Computed values

LaBi$_{2}$O$_{4}$Cl (P4/mmm, #123) by PBEsol -> volume 17 Å³/atom